DFT results

Q: What does PBEsol give for ordered In0.2Al0.8N (space group R3m) (remark: doubtful: the k-mesh, or the interpolation on it, may be too coarse)?
A: The lattice thermal conductivity κL along c at 300 K is 23.48 W/mK.

Task: estimate the r²SCAN result for Sc5InGaN7 (space group R3m) (remark: doubtful).
Answer: lattice thermal conductivity κL along c at 300 K 5.516 W/mK

Q: What does r²SCAN give for Cd4Zn4S5Se3 (space group P3m1) (remark: doubtful)?
A: The lattice thermal conductivity κL along c at 300 K is 2.948 W/mK.

Q: What does PBEsol give for ordered PbS0.5Se0.5 (space group R-3m) (remark: doubtful)?
A: The lattice thermal conductivity κL along c at 300 K is 1.899 W/mK and the direction-averaged lattice contribution to the thermal conductivity at 300 K with every element isotopically pure is 1.766 W/mK.